The Mo_Ti (q = 0) defect in Mo2NbTi in Fm-3m (32-atom cell) was studied in r2SCAN, where its average outward displacement of the defect's nearest neighbors equals -0.031 Å and its greatest distance moved by any host atom equals 0.031 Å.
Within PBEsol, Bi2O7Te2 in C2/m is found to have a V/N of 16.1 Å³/atom.
Within MS-B86bl, CrInSe3 in Cmc21 is found to have a total magnetic moment per atom of 0.60 Bohr magnetons per atom.
Within HISS, the (100) facet of high-pressure uranium trioxide (10.4 Å film) is found to have an ionisation energy of 8.59 eV.
The Vac_Cu (q = 0) defect in Ba3Cu2Mg2Sb4 in P-3m1 (44-atom cell) was studied in r2SCAN (remark: doubtful: the moment doesn't fit the electron count, so bands are partly filled on this k-mesh), where its net spin magnetisation per cell equals 0.555 μB and its max. atomic spin moment ms equals 0.055 μB.
La3PtRh2Sn3 in P-62m was studied in SevenNet-0 (machine-learned potential), where its B0 equals 94 GPa.
Within HSE06, the Ru_Ti defect in NiAs-type titanium monoselenide (1 in 18) is found to have a ΔE_sub of 2.60 eV.
The Ga_Fe defect in FeIr3 in Pm-3m (1 in 8) was studied in PBEsol (remark: doubtful: differences from other cells or methods may come from unequal k-meshes, smearings or other settings), where its D(E) averaged from about 0.4 eV below to about 0.4 eV above EF equals 1.128 states/eV per atom, its spin polarisation in the vicinity of the Fermi level equals 15.50 %, its net spin magnetisation per cell equals 10.18 μB and its max. atomic spin moment ms equals 2.483 μB.
Within r²SCAN+rVV10, BeSe4Zn3 in R3m is found to have a V/N of 21.1 Å³/atom.
The (110) facet of GaNiTa in I4mm (12.1 Å film) was studied in LDA (remark: doubtful: it includes the strain energy of another functional's geometry), where its E_surf equals 2.21 J/m2.
The (100) facet of CoO6PtSr2 in I4/m (5.2 Å film) was studied in HSE06, where its ionisation energy equals 6.22 eV.
Within optB88-vdW, a neutral Co vacancy (next to 6 Co, 1 Cu and 7 Ti) in Ti3Co4Cu in R-3m (32-atom cell) is found to have a D(E) averaged from about 0.4 eV below to about 0.4 eV above EF of 0.727 states/eV per atom.
gamma-trititanium pentoxide was studied in HSE12s, where its D(E) averaged from about 0.4 eV below to about 0.4 eV above EF equals 0.106 states/eV per atom.
Within vdW-DF2, Au2SrYZn2 in P-3m1 (remark: doubtful: it includes the strain energy of another functional's geometry) is found to have an E_form of -0.69 eV per atom.
Within optB88-vdW, In5Al2N3As4 in R3m is found to have a D(E) averaged from about 0.4 eV below to about 0.4 eV above EF of 0.086 states/eV per atom.
Within r2SCAN, the H_i (q = 0) defect in CoNi2Rb2S4 in Fmmm (36-atom cell) is found to have a greatest distance moved by any host atom of 0.179 Å.